Simulation summary

| Crystal | Symmetry | Functional | Bulk modulus B0 [GPa] |
|---|---|---|---|
| SiSb | #160 | r2SCAN+rVV10 | 30 |
| SnGeS2 | P4/mmm | DFT (r2SCAN) | 61 |